Computed values

| crystal | system | method | remark | electronic energy of the singlet relative to the triplet [eV] |
|---|---|---|---|---|
| gaseous IrCp(NH3) | name: ammine(cyclopentadienyl)iridium | ωB97M-V//ωB97X-D3(BJ) | the singlet is spin-contaminated, so the true gap is probably about twice this | 0.26 |
| gaseous Mo(NMe2)3⁻ | triplet, anion of: tris(dimethylamido)molybdenum | PBE0-D3(BJ)//ωB97X-D3(BJ) | the singlet is spin-contaminated, so the true gap is probably about twice this | 0.47 |
| gaseous NiCl2(NMe3) | name: dichloro(trimethylamine)nickel | B2GP-PLYP-D3(BJ)//ωB97X-D3(BJ) | the singlet is spin-contaminated, so the true gap is probably about twice this | 0.61 |
| gaseous Ti(OEt)⁺ | triplet, cation of: ethoxotitanium | B2GP-PLYP-D3(BJ)//ωB97X-D3(BJ) | the singlet is spin-contaminated, so the true gap is probably about twice this | 0.46 |
| gaseous ReH4⁺ | triplet, cation of: rhenium tetrahydride | PBE0-D3(BJ)//ωB97X-D3(BJ) | the singlet is spin-contaminated, so the true gap is probably about twice this | 0.51 |
| gaseous SiN⁺ | triplet, cation of: silicon mononitride | PBE0-D3(BJ)//ωB97X-D3(BJ) | the singlet is spin-contaminated, so the true gap is probably about twice this | 0.48 |
| gaseous P(OMe) | name: methoxophosphorus | B2GP-PLYP-D3(BJ)//ωB97X-D3(BJ) | the singlet is spin-contaminated, so the true gap is probably about twice this | 0.29 |
| gaseous Rh(OMe)2⁻ | triplet, rearranged, anion of: dimethoxorhodium | r2SCAN-D4//ωB97X-D3(BJ) | - | 0.35 |
| gaseous MoF3Cl | name: chlorotrifluoromolybdenum | PBE0-D3(BJ)//ωB97X-D3(BJ) | the singlet is spin-contaminated, so the true gap is probably about twice this | 0.39 |
| gaseous RhO(OH)2⁺ | triplet, cation of: dihydroxooxorhodium | B2GP-PLYP-D3(BJ)//ωB97X-D3(BJ) | the singlet is spin-contaminated, so the true gap is probably about twice this; a ground state's spin is unsure | 0.10 |
| gaseous Co(O)H2⁻ | triplet, anion of: dihydridooxocobalt | r2SCAN-D4//ωB97X-D3(BJ) | the singlet is spin-contaminated, so the true gap is probably about twice this; a ground state's spin is unsure | 0.33 |
| gaseous AlMe(acac)⁻ | triplet, anion of: (acetylacetonato)(methyl)aluminium | ωB97M-V//ωB97X-D3(BJ) | the singlet is spin-contaminated, so the true gap is probably about twice this; a ground state's spin is unsure | 0.02 |
| gaseous MoCl2(OMe)⁺ | triplet, cation of: dichloro(methoxo)molybdenum | ωB97M-V//ωB97X-D3(BJ) | the singlet is spin-contaminated, so the true gap is probably about twice this | 0.24 |
| gaseous TiHCl | name: chlorohydridotitanium | ωB97M-V//ωB97X-D3(BJ) | the singlet is spin-contaminated, so the true gap is probably about twice this | 0.36 |
| gaseous Mo(EtCp)⁺ | triplet, rearranged, cation of: (ethylcyclopentadienyl)molybdenum | r2SCAN-D4//ωB97X-D3(BJ) | the singlet is spin-contaminated, so the true gap is probably about twice this | 0.38 |
| gaseous Si(NH3) | name: amminesilicon | PBE0-D3(BJ)//ωB97X-D3(BJ) | the singlet is spin-contaminated, so the true gap is probably about twice this | 0.25 |
| gaseous MoF3(NH2) | name: amidotrifluoromolybdenum | PBE0-D3(BJ)//ωB97X-D3(BJ) | the singlet is spin-contaminated, so the true gap may differ much | 0.23 |
| gaseous C2F3⁺ | triplet, cation of: trifluorovinyl radical | ωB97M-V//ωB97X-D3(BJ) | a ground state's spin is unsure | 0.07 |
| gaseous S(OH)⁺ | triplet, cation of: hydroxosulfur | ωB97M-V//ωB97X-D3(BJ) | the singlet is spin-contaminated, so the true gap is probably about twice this | 0.29 |
| gaseous Ir(PF3)⁺ | triplet, cation of: (trifluorophosphine)iridium | ωB97M-V//ωB97X-D3(BJ) | the singlet is spin-contaminated, so the true gap is probably about twice this | 0.22 |
| gaseous Mo(NtBu)Br⁺ | triplet, cation of: bromo(tert-butylimido)molybdenum | PBE0-D3(BJ)//ωB97X-D3(BJ) | the singlet is spin-contaminated, so the true gap is probably about twice this | 0.36 |
| gaseous Se(SiH3)⁺ | triplet, cation of: (silyl)selenium | ωB97M-V//ωB97X-D3(BJ) | the singlet is spin-contaminated, so the true gap is probably about twice this | 0.40 |
| gaseous ReF5 | name: rhenium pentafluoride | PBE0-D3(BJ)//ωB97X-D3(BJ) | the singlet is spin-contaminated, so the true gap is probably about twice this | 0.37 |
| gaseous Ni(NH2)⁺ | triplet, cation of: amidonickel | B2GP-PLYP-D3(BJ)//ωB97X-D3(BJ) | the singlet is spin-contaminated, so the true gap is probably about twice this | 0.29 |
| gaseous Mo(MeCp)(CO)⁺ | triplet, cation of: carbonyl(methylcyclopentadienyl)molybdenum | r2SCAN-D4//ωB97X-D3(BJ) | the singlet is spin-contaminated, so the true gap is probably about twice this | 0.33 |
| gaseous WCl(OH) | name: chloro(hydroxo)tungsten | ωB97M-V//ωB97X-D3(BJ) | the singlet is spin-contaminated, so the true gap is probably about twice this; a ground state's spin is unsure | 0.35 |
| gaseous TiBr⁺ | triplet, cation of: titanium monobromide | PBE0-D3(BJ)//ωB97X-D3(BJ) | the singlet is spin-contaminated, so the true gap is probably about twice this | 0.40 |
| gaseous GeMe⁻ | triplet, anion of: methylgermanium | ωB97M-V//ωB97X-D3(BJ) | the singlet is spin-contaminated, so the true gap is probably about twice this | 0.21 |
| gaseous TaBr | name: tantalum monobromide | ωB97M-V//ωB97X-D3(BJ) | the singlet is spin-contaminated, so the true gap is probably about twice this; a ground state's spin is unsure | 0.32 |
| gaseous TaCl(NMe2)⁺ | triplet, cation of: chloro(dimethylamido)tantalum | B2GP-PLYP-D3(BJ)//ωB97X-D3(BJ) | the singlet is spin-contaminated, so the true gap may differ much; a ground state's spin is unsure | 0.07 |
| gaseous Ir(CO)⁺ | triplet, cation of: carbonyliridium | r2SCAN-D4//ωB97X-D3(BJ) | the singlet is spin-contaminated, so the true gap is probably about twice this | 0.22 |
| gaseous Zr(MeCp)⁺ | triplet, cation of: (methylcyclopentadienyl)zirconium | B2GP-PLYP-D3(BJ)//ωB97X-D3(BJ) | the singlet is spin-contaminated, so the true gap is probably about twice this | 0.14 |